| Crystal | Space group | Functional | Remark | Result |
|---|---|---|---|---|
| K4AmO4 | C2/m | r2SCAN shifted to the HSE06 gap | - | absorption threshold for vertical transitions at α = 10 μm⁻¹ 2.80 eV |
| ZnGaVO4 | C2/m | r2SCAN+U shifted to the HSE06 gap | - | absorption threshold for vertical transitions at α = 10 μm⁻¹ 5.39 eV |
| TlZnMoF6 | Imma | r2SCAN+U shifted to the HSE06 gap | - | absorption threshold for vertical transitions at α = 10 μm⁻¹ 5.71 eV |
| Li3Fe(CO3)(PO4) | P21/m | r2SCAN+U shifted to the HSE06 gap | - | absorption threshold for vertical transitions at α = 10 μm⁻¹ 6.34 eV |
| ZnTiMo(PO4)3 | R3c | r2SCAN+U shifted to the HSE06 gap | - | absorption threshold for vertical transitions at α = 10 μm⁻¹ 2.05 eV; optical absorption coefficient for vertical transitions at a wavelength of 589 nm 13 per μm |
| Li2BaAsP | I4mm | r2SCAN shifted to the HSE06 gap | - | absorption threshold for vertical transitions at α = 10 μm⁻¹ 2.01 eV; optical absorption coefficient for vertical transitions at a wavelength of 589 nm 21 per μm |
| GaHPo | Cm | r2SCAN shifted to the HSE06 gap+SOC | - | absorption threshold for vertical transitions at α = 10 μm⁻¹ 2.20 eV |
| Na2TlCrF8 | Cmmm | r2SCAN+U shifted to the HSE06 gap | - | absorption threshold for vertical transitions at α = 10 μm⁻¹ 4.87 eV |
| DyAsTe | Pnma | r2SCAN shifted to the HSE06 gap | 4f levels left out | absorption threshold for vertical transitions at α = 10 μm⁻¹ 1.09 eV |
| InUBr5 | C2/c | r2SCAN+U shifted to the HSE06 gap | - | absorption threshold for vertical transitions at α = 10 μm⁻¹ 3.90 eV |
| C26H6F4N4S4 | P-1 | r2SCAN+rVV10 shifted to the HSE06 gap | - | absorption threshold for vertical transitions at α = 10 μm⁻¹ 1.05 eV; optical absorption coefficient for vertical transitions at a wavelength of 589 nm 24 per μm |
| C12H14Br2N2PdS | P-1 | r2SCAN+rVV10 shifted to the HSE06 gap | - | absorption threshold for vertical transitions at α = 10 μm⁻¹ 4.75 eV |